| Formula | Space group | System | Method | Remark | Result |
|---|---|---|---|---|---|
| oxygen vacancy near the a-SiO2/a-InGaZnO4 interface (model 2) | - | interface 1, depth 2.3 Å into a-InGaZnO4, CN(Ga) = 1, CN(In) = 1, CN(Zn) = 1, Fermi energy at the a-InGaZnO4 VBM, molecular O2 as reference | HISS | one site in one model; the defect moves or rebonds away from this site; not converged with the cell's size; an unsure charge correction; a lower structure may be missing; not checked against measurements | defect formation energy in charge state +2 -3.53 eV |
| initially bare Mo(110), after adsorbing 3.6 N per nm² | - | 0.84 nm² cell | r2SCAN+rVV10 | - | mean Bader charge before modification of surface Mo bonded to 1 N of the added atoms -0.07 e; avg. Bader partial charge, surface Mo carrying 1 added N, after modification 0.35 e; starting mean length of the surviving Mo–Mo back bonds at surface Mo to which 1 added N will be bonded 2.695 angstrom; mean bond distance from surface Mo carrying 1 added N to its back-bonded Mo neighbors, intact bonds, after modification 2.723 angstrom |
| MoF2* dissociation to MoF* and F* on the Mo/N termination of β-Mo2N(001) | - | - | RPBE//rev-vdW-DF2 | this method puts whole depositions too far uphill | energy change of the surface reaction, each species adsorbed on its own 0.02 eV |
| bare Ir(111) | - | Co atom (in C6H5CoO; bonded to 6 C, and to 3 Ir of the surface) of the adsorbed product of the step CoCp(CO)2 → Co(C5H5)(CO)* + CO*, coverage 0.98 per nm² | PBEsol ΔSCF on r2SCAN+rVV10 geometries | its lab check passed, but had no case like this; its calibration, in a metal, may not carry over; the product may have lower forms; less sure for a transition metal in a compound | binding energy of the Co 2p3/2 photoemission line (zero at the Fermi level, calibrated using one measured line) 778.71 eV |
| antipolar orthorhombic (Pbca) ZrO2 with Ce on 12.5% of the cation sites, with the dopants filling adjacent cation planes in turn, normal to the polar phase's a axis | - | Zr28Ce4O64 supercell, cell shape and volume relaxed to zero stress | r2SCAN meta-GGA | not checked against measurements | energy above the polar orthorhombic phase (Pca2_1) -5.1 meV per formula unit |
| Zn at the Rh(111)/β-Si3N4(0001) coincidence interface | - | one solute per 1.56 nm² of interface, lattice-matched at 25:3 surface cells with a 30° twist, mismatch strain of 2% and 2% taken up by Si3N4 | DFT (PBEsol) | the same calculation in r2SCAN missed its lab check; an idealized interface, with no sites tried inside the Si3N4 | Rice-Wang change in work of separation per solute atom, solute on the Rh fracture surface (negative if embrittling) -0.01 eV |
| amorphous mixed oxide of indium, gallium and zinc in the atomic proportions 10:1:1 | - | O atom (neighbours In at 2.08 Å (which has 6 O), In at 2.12 Å (5 O), In at 2.17 Å (5 O)), defect-free quenched configuration #4, spectral broadening 1 eV, measured ZnO peak used as the energy calibration standard | LAK with a full core hole on r2SCAN geometries | such values missed their lab check; a learned potential made the glass | O K-edge onset energy (σ = 0.25 Mb) 530.81 eV; O K-edge XAS centroid (528–548 eV) 538.32 eV; position of the 1st of 5 absorption peaks at the O K edge 532.4 eV; hν at the 2nd of 5 O K-edge absorption maxima 536.8 eV; O K-edge photoabsorption peak location (no. 3 of 5) 539.7 eV; X-ray absorption peak energy E_p (O K edge, 4th of 5 peaks) 542.1 eV |
| 5-layer stack of BN in Ab Bc Ab Ca Ac stacking | - | anion positions in capital letters, lowest atomic plane first | DFT-LDA | not checked against measurements | E_VBM − E_vac (top side) -6.134 eV; vacuum-aligned CBM (top-side vacuum reference) -2.128 eV |
| gas-phase reaction Ga(hmds)3 → Ga(hmds)2 + hmds | - | hmds: bis(trimethylsilyl)amido | ωB97M-V//PBE0-D3(BJ) | not checked against measurements | bond dissociation enthalpy at 298 K 403.1 kJ/mol; free energy change ΔG for the reaction at 298 K, 1 bar 318 kJ/mol; free energy change ΔG for the reaction at 500 K, 1 bar 260 kJ/mol; free energy change ΔG for the reaction at 700 K, 1 bar 204 kJ/mol |
| oxygen vacancy in amorphous In–Ga–O (In:Ga = 2:1) | - | N = 180 atoms, sample 1 | HSE06 (relaxed in HSE06) + transition-state theory with r2SCAN prefactors | a learned potential made the glass; not checked against measurements | base-10 logarithm of the defect diffusivity in cm²/s at 100 °C in the +2 charge state -17.3; base-10 logarithm of the defect diffusivity in cm²/s at 200 °C in the +2 charge state -13.8; base-10 logarithm of the defect diffusivity in cm²/s at 300 °C in the +2 charge state -11.5; base-10 logarithm of the defect diffusivity in cm²/s at 400 °C in the +2 charge state -9.8 |
| CHOH* → CH* + OH* on Si-terminated IrSi(011) (b < a < c) | - | - | harmonic transition-state theory on RPBE//rev-vdW-DF2 | - | log10 k_f(200 °C) in s⁻¹ 11.6; log10 k_f(300 °C) in s⁻¹ 11.7; log10 k_f(400 °C) in s⁻¹ 11.9; 300 °C reverse rate constant per site at unit coverages, log10(k/s⁻¹) 4.5 |
| gas-phase reaction AlH2(OEt) → AlH2(OH) + C2H4 | - | - | r2SCAN-D4//PBE0-D3(BJ) | not checked against measurements | ΔH‡ (298 K), one step 248.8 kJ/mol |
| gas-phase dissociation AgCp → Ag + Cp | - | - | r2SCAN-D4//ωB97X-D3(BJ) | not checked against measurements | D_0 1.46 eV |
| Au(111) with 5.2 Cl/nm² on the terrace | - | etch step *AuCl2 + *Cl → AuCl3(g) (the Au is an adatom, and takes Cl from the terrace), 1.16 nm^2 surface supercell | transition-state theory on RPBE//r2SCAN+rVV10 | not checked against measurements; the products lie above the transition state; the saddle may be that of another motion | log10 of the rate coefficient for barrier crossing in s⁻¹ at 25 °C 2.8; log10 of the rate coefficient for barrier crossing in s⁻¹ at 250 °C 6.9; log10 of the rate coefficient for barrier crossing in s⁻¹ at 600 °C 9.2 |
| cubic Ga4Ni4Ca3 | I-43m | r2SCAN-relaxed structure | r2SCAN + spin-orbit coupling | - | average Fermi velocity 3.89 ×10⁵ m/s |
| BPSG oxide with atomic ratios B/Si = 3/14 and P/Si = 2/14 (simulation cell Si28B6P4O75) | - | one Ar atom | transition-state theory on r2SCAN on r2SCAN+rVV10 geometries | not checked against measurements; the glass is a bond-switching model; uncertain by an order of magnitude or more; a real film may be far more permeable | median log10 gas permeability over 5 cells (mol·m⁻¹·s⁻¹·Pa⁻¹, dilute limit, 25 °C) -35.0; median log10 gas permeability over 5 cells (mol·m⁻¹·s⁻¹·Pa⁻¹, dilute limit, 200 °C) -27.2; median log10 gas permeability over 5 cells (mol·m⁻¹·s⁻¹·Pa⁻¹, dilute limit, 400 °C) -23.2; median log10 gas permeability over 5 cells (mol·m⁻¹·s⁻¹·Pa⁻¹, dilute limit, 900 °C) -19.2 |
| tetragonal (P42/nmc) phase of Hf0.5Zr0.5O2 doped with Be on 3.12% of cation sites, with 1.56% of the O sites vacant for charge compensation | - | zero stress, one Zr16Hf15BeO63 special quasirandom structure (SQS) | r2SCAN meta-GGA | the same calculation in r2SCAN+rVV10 missed its lab check | energy above the polar orthorhombic phase (Pca2_1) 20.6 meV per formula unit |
| bare TiN(100) | - | reaction Ru(tmm)(CO)3 → RuC7H6O3* (in which its C bonds to the surface's N; Ru(tmm)(CO)3 = tricarbonyl(trimethylenemethane)ruthenium), 1.16 nm² cell, gas at 10 Pa | transition-state theory on rev-vdW-DF2//r2SCAN+rVV10 | this method missed its lab check on sticking probabilities | log10 of the forward rate constant from the adsorbed state (s⁻¹) at 250 °C 7.5 |
| fluorinated bixbyite In2O3(111) with 3.4 F/nm² | - | reaction In* + F* + HBr(g) → InBr* + HF(g) at a top In atom (originally bonded to 3 O and 3 F), 1.78 nm^2 surface supercell | ωB97M-V//r2SCAN+rVV10 | not checked against measurements | energy of reaction for ligand uptake -0.60 eV |
| Cl/Si0.5Ge0.5(100)-(2×1) (two Cl per dimer, one on each atom) | - | SiH4 adsorbed, simulation cell cross-section 1.22 nm² | transition-state theory on rev-vdW-DF2//r2SCAN+rVV10 | not checked against measurements; one random arrangement of the alloy | molecular desorption activation energy from the local Arrhenius slope at 250 °C 0.02 eV; log10[k_des,mol (s⁻¹)] at 150 °C 12.8; log10[k_des,mol (s⁻¹)] at 250 °C 12.9; log10[k_des,mol (s⁻¹)] at 350 °C 12.9; log10[k_des,mol (s⁻¹)] at 450 °C 12.8 |
| V_O near the a-Al2O3/a-InGaZn4O7 interface | - | 0.7 Å deep in the a-Al2O3 layer measured from interface 1, bonded to 2 Al and 1 Zn | r2SCAN meta-GGA | one site in one model; one charge is only metastable; includes a wider rearrangement of the stack; the same calculation in HSE06 missed its lab check | ε(+1/0) − E_VBM, a-InGaZn4O7 1.56 eV |
| cubic Al | Fm-3m | substitutional Co on the Al site at the 1/2⟨110⟩ 60° dislocation, b = 1/2⟨110⟩, ξ ∥ ⟨110⟩, (111) glide plane, defect repeated periodically every 8.5 Å along the line | r2SCAN on PBEsol geometries | this method missed its lab check | defect–dislocation interaction energy, with attraction counted as positive 0.39 eV |
| gas-phase abstraction WH2Cp2 + H → WHCp2 + H2 | - | - | transition-state theory with Eckart tunneling on ωB97M-V//ωB97X-D3(BJ) | not checked against measurements; in ωB97M-V at 300 °C it's limited by collisions, so only an upper bound; overstated, as the saddle lies below the reactants; strong spin-orbit coupling is left out | log10 of the reaction efficiency k/k_coll at 100 °C in the high-pressure limit 0.0; log10 of the reaction efficiency k/k_coll at 200 °C in the high-pressure limit 0.0; log10 of the reaction efficiency k/k_coll at 300 °C in the high-pressure limit 0.0; log10 of the reaction efficiency k/k_coll at 400 °C in the high-pressure limit 0.0 |
| low-density non-crystalline InGaZnO4 (mass density 5.24 g/cm³) | - | O atom (bonded to 2 Ga and 1 Zn; 2.82 Å from the defect) at interstitial H (charge -1; as H on metal; nearest metals Ga at 1.6 Å, Zn at 1.7 Å, In at 3.3 Å, Ga at 3.4 Å and In at 3.4 Å) | LAK on r2SCAN geometries | such values missed their lab check; a learned potential made the glass; usually not the lowest form at this charge; the sign means little, as η is near 1 | ¹⁷O NMR quadrupolar coupling parameter C_Q 3.71 MHz |